Compound	Symmetry	Theory	Result	measured
CuAlTe2	I-42d	Boltzmann equation in r2SCAN+rVV10	off-diagonal fraction κ$_{OD}$/κ$_{L}$ at room temperature (BTE, r2SCAN) 1.00 %; highest-to-lowest directional ratio of lattice thermal conductivity κ$_{l}$ at room temperature obtained by solving the BTE with r2SCAN force constants 1.03; minimum over directions of the lattice thermal conductivity κ$_{l}$ at room temperature from r2SCAN Boltzmann transport 10.71 W/m·K; r2SCAN BTE mode-averaged phonon linewidth normalized by frequency at room temperature 0.95 %; direction-averaged lattice thermal conductivity κ$_{L}$ at room temperature from dispersion-corrected r2SCAN 10.94 W/m·K	thermal conductivity = 0.032 W/(cm K), or 3.2 W/(m K) (chalcopyrite)
FLaO$_{3}$Si	P$\bar{6}$2c, #190	Boltzmann equation in r2SCAN	off-diagonal fraction κ$_{OD}$/κ$_{L}$ at room temperature (BTE, r2SCAN) 20.44 %; highest-to-lowest directional ratio of lattice thermal conductivity κ$_{l}$ at room temperature obtained by solving the BTE with r2SCAN force constants 1.06; minimum over directions of the lattice thermal conductivity κ$_{l}$ at room temperature from r2SCAN Boltzmann transport 1.94 W/m·K; r2SCAN BTE mode-averaged phonon linewidth normalized by frequency at room temperature 2.13 %; avg. lattice thermal conductivity (LTC) at room temperature with the r2SCAN meta-GGA 2.02 W/m·K	-
Mg2CdZn2Se5	Imm2	Boltzmann equation in r2SCAN+rVV10	off-diagonal fraction κ$_{OD}$/κ$_{L}$ at room temperature (BTE, r2SCAN) 2.17 %; ratio of the largest to the smallest principal lattice thermal conductivity at room temperature in r2SCAN with van der Waals interactions 1.63; lattice thermal conductivity along the least conductive direction at room temperature (dispersion-corrected r2SCAN) 4.89 W/m·K; r2SCAN+vdW average phonon linewidth-to-frequency ratio at room temperature 1.1 %; κ$_{l}$,avg (300 K, phonon BTE, r2SCAN) 6.47 W/m·K	-
neodymium gallium borate (NdGa$_{3}$(BO$_{3}$)$_{4}$)	R32, #155	Boltzmann equation in r2SCAN	off-diagonal fraction κ$_{OD}$/κ$_{L}$ at room temperature (BTE, r2SCAN) 10.54 %; r2SCAN BTE mode-averaged phonon linewidth normalized by frequency at room temperature 1.74 %	-
LaO$_{6}$SbSn	P312, #149	Boltzmann equation in r2SCAN	off-diagonal fraction κ$_{OD}$/κ$_{L}$ at room temperature (BTE, r2SCAN) 2.16 %; highest-to-lowest directional ratio of lattice thermal conductivity κ$_{l}$ at room temperature obtained by solving the BTE with r2SCAN force constants 1.48; minimum over directions of the lattice thermal conductivity κ$_{l}$ at room temperature from r2SCAN Boltzmann transport 6.38 W/m·K; r2SCAN BTE mode-averaged phonon linewidth normalized by frequency at room temperature 1.04 %; avg. lattice thermal conductivity (LTC) at room temperature with the r2SCAN meta-GGA 8.4 W/m·K	-
GeSe$_{6}$Si$_{2}$	C2/c, #15	Boltzmann equation in r2SCAN+rVV10	off-diagonal fraction κ$_{OD}$/κ$_{L}$ at room temperature (BTE, r2SCAN) 7.69 %; highest-to-lowest directional ratio of lattice thermal conductivity κ$_{l}$ at room temperature obtained by solving the BTE with r2SCAN force constants 1.36; minimum over directions of the lattice thermal conductivity κ$_{l}$ at room temperature from r2SCAN Boltzmann transport 1.56 W/m·K; r2SCAN BTE mode-averaged phonon linewidth normalized by frequency at room temperature 1.47 %; κ$_{l}$,avg (300 K, phonon BTE, r2SCAN) 1.79 W/m·K	-
WTeSe	P-3m1	Boltzmann equation in r2SCAN+D4	off-diagonal fraction κ$_{OD}$/κ$_{L}$ at room temperature (BTE, r2SCAN) 0.00 %; κ$_{l}$,avg (300 K, phonon BTE, r2SCAN) 22.58 W/m·K; r2SCAN+vdW average phonon linewidth-to-frequency ratio at room temperature 0.3 %; lattice thermal conductivity along the least conductive direction at room temperature (dispersion-corrected r2SCAN) 1.80 W/m·K; highest-to-lowest directional ratio of lattice thermal conductivity κ$_{l}$ at room temperature obtained by solving the BTE with r2SCAN force constants 18.34	-
trisodium orthovanadate (Na$_{3}$VO$_{4}$)	I$\bar{4}$2m, #121	Boltzmann equation in r2SCAN	off-diagonal fraction κ$_{OD}$/κ$_{L}$ at room temperature (BTE, r2SCAN) 7.00 %; highest-to-lowest directional ratio of lattice thermal conductivity κ$_{l}$ at room temperature obtained by solving the BTE with r2SCAN force constants 1.08; minimum over directions of the lattice thermal conductivity κ$_{l}$ at room temperature from r2SCAN Boltzmann transport 4.88 W/m·K; r2SCAN BTE mode-averaged phonon linewidth normalized by frequency at room temperature 2.70 %; avg. lattice thermal conductivity (LTC) at room temperature with the r2SCAN meta-GGA 5.1 W/m·K	-